Simulation summary

At the r2SCAN+rVV10 level, interstitial hydrogen close to the interface of a-SiO$_2$ on 1L MoS$_2$ (interface 1, 0.4 Å deep in monolayer MoS$_2$, binds 1 O when in charge state +1 and 1 S when in charge state -1) (remark: one site in one model; includes a wider rearrangement of the stack; its depth differs with its charge; the same calculation in HSE06 missed its lab check) shows a thermodynamic charge transition level ε(+1/-1) relative to the valence band maximum of monolayer MoS$_2$ of 1.57 eV.
At the HSE06+D3(BJ) level, S at the O site near the interface of a-Al$_2$O$_3$ on ML MoS$_2$ (d = 6.6 Å from interface 1 into a-Al$_2$O$_3$, local coordination 3 × Al) (remark: one site in one model; a metastable level; includes a wider rearrangement of the stack; this method missed its lab check) shows a thermodynamic charge transition level ε(+2/+1) relative to the valence band maximum of monolayer MoS$_2$ of 1.67 eV, a trap depth ε(+2/+1) below the monolayer MoS$_2$ CBM of 0.45 eV, a +2/+1 CTL referenced to the VBM of amorphous Al$_2$O$_3$ of 2.50 eV and a (+2/+1) charge transition level below the CBM of amorphous Al$_2$O$_3$ of 2.94 eV.
According to HISS, S on O's site near the interface of amorphous HfO2 on monolayer MoS2 (1.4 Å into the amorphous HfO2 from interface 2, at a site bonded to 3 Hf) (remark: one site in one model; one charge is only metastable; includes a wider rearrangement of the stack; not converged with the cell's size; an unsure charge correction; its depth differs with its charge; the same calculation in HSE06 missed its lab check) has a thermodynamic charge transition level ε(+5/+4) relative to the valence band maximum of monolayer MoS$_2$ of -0.04 eV.